First-principles data

crystal & space group & theory & result \\
\hline
La2YC3O9F3 & Amm2 & HSE06 & calculated energy gap 6.59 eV \\
Hg$_3$SSe$_2$ & P3m1 & HISS & mean atomic volume 27.6 Å³/atom \\